Simulation summary

Within r2SCAN, a (11-20)-oriented hexagonal RuPt surface [#187] (5.5 Å slab) is found to have a work function of 4.93 eV.